a-InZnO (In:Zn = 2:1), O atom (bonded to 3 In and 1 Zn; 2.76 Å from the defect) at interstitial H (charge -1; as H on metal; nearest metals Zn at 1.8 Å, In at 1.9 Å, Zn at 2.3 Å, Zn at 2.9 Å and In at 3.5 Å); r2SCAN (remark: such values missed their lab check; a learned potential made the glass; usually not the lowest form at this charge); ¹⁷O quadrupolar coupling constant C_Q: -2.33 MHz; quadrupole asymmetry parameter η: 0.58
an N dangling bond (backed by two Si and one Ga) near the interface of Si3N4 on the polar faces of Al0.25Ga0.75N, 1.1 Å into the amorphous Si3N4 from interface 1, the metal face, (0001), of Al0.25Ga0.75N against Si3N4, total charge 0, reaction: N• + H2 → N-H + H; r2SCAN (remark: one path at one site in one model; not checked against measurements); reaction energy from isolated reactants to isolated products: 0.64 eV
H interstitial near the amorphous La2O3/amorphous SiO2 interface, z = 3.0 Å into a-La2O3 (z = 0 at interface 2), bonding neighbors: q = +1, 1 La + 1 O, and q = -1, 3 La; HISS (remark: one site in one model; the H stays a proton, with its electrons on the stack's own atoms; not converged with the cell's size; its depth differs with its charge; the same calculation in HSE06 missed its lab check); effective correlation energy U for defect charge q = 0: -3.32 eV
α-Ga2O3, rhenium atom occupying a gallium lattice site; G0W0@r2SCAN + r2SCAN relaxation energies (remark: spin-orbit coupling matters here, and is left out; less sure for a partly filled d or f shell; an unsure finite-size correction; the host's gap may be too narrow; not converged with the cell's size; not checked against measurements); ε(+3/+4) − Ev: 1.48 eV
monoclinic B4C (Cm), palladium interstitial defect; DD-RSH-CAM (remark: a lower state may be missing; less sure for a partly filled d or f shell; a charge may not be stable; this method missed its lab check); ε(+1/+2) − Ev: 0.22 eV; Ec − ε(+1/+2): 3.79 eV
interface-adjacent H interstitial in the HfO2/GaN(0001) heterostructure, depth 1.3 Å in amorphous HfO2 from interface 1 (Ga-polar (0001) GaN/a-HfO2), q = +1: bonded to 1 O, q = -1: bonded to 2 Hf; HSE06 (remark: one site in one model; includes a wider rearrangement of the stack; not converged with the cell's size; this method missed its lab check; includes rebonding); ΔQ (+1/-1): 40.8 amu^½ Å
uncharged 180° domain wall in an SnS-type monolayer of Sn2SeTe (Sn and Se above, Sn and Te below), supercell of 10 cells with a pair of walls, initialized on a top-metal row; LDA (remark: not checked against measurements; the walls overlap; the wall may be at a saddle, and functionals differ widely); wall line energy γDW (negative values indicate a preference for stripes): 8.82 meV/Å; maximum polar displacement between domain walls normalized to the single-domain value: 0.87
W(110), with half a layer of O in threefold hollows (2×1), Ru atom (in O2Ru; bonded to 2 O, and to 3 W of the surface) of reacted RuO4 (split into O2Ru (on W) and 2 × O (on W)), coverage 0.88 per nm²; PBEsol ΔSCF on r2SCAN+rVV10 geometries (remark: its lab check passed, but had no case like this; its calibration, in a metal, may not carry over; other products may be lower; less sure for a transition metal in a compound); Ru 3d5/2 core-level binding energy relative to EF (calibrated against one experimental peak): 279.13 eV
gas-phase ligand exchange via proton transfer RuF5 + (CH3)3CNH2 → Ru((CH3)3CNH)F4 + HF; PBE0-D3(BJ)//ωB97X-D3(BJ) (remark: the same calculation in ωB97M-V missed its lab check on activation energies); enthalpy of activation at 298 K relative to the separated reactants on the quartet path: -99.1 kJ mol⁻¹
monoclinic HfO2, complex formed by a tantalum atom occupying a hafnium lattice site and a zirconium atom occupying a hafnium lattice site, charge 0, spin 1/2, about C1 symmetry, nucleus: O with 1 Ta at 2.01 Å and 2 Hf at 2.08 to 2.13 Å, 2.01 Å from the atom with the most spin; r2SCAN on HSE06 geometries; ¹⁷O NQCC: -1.33 MHz; site spin magnetisation (Voronoi-cell integration): 0.026 electrons
polar orthorhombic (Pca21) Hf0.75Zr0.25O2 with Ca on 3.12% of the cation sites and compensating vacancies on 1.56% of the O sites, fully relaxed, one Hf23Zr8CaO63 special quasirandom structure (SQS), single-domain, x_1 along the long axis and x_3 along P, with P referenced to fluorite; LDA (remark: not checked against measurements); stiffness matrix element C44: 89 GPa; stiffness matrix element C55: 91 GPa; stiffness matrix element C66: 127 GPa
hexagonal VN (P-6m2), Cl at a vacancy trap on the V sublattice, Cl neighbouring 6 N and 3 V, vacancy creation included, Cl from HCl precursor giving off H2, V removed to its elemental phase; PBEsol on rescaled r2SCAN geometries (remark: not checked against measurements); E_sol (no ZPE): 9.96 eV; solution energy E_sol with r²SCAN ZPE: 9.96 eV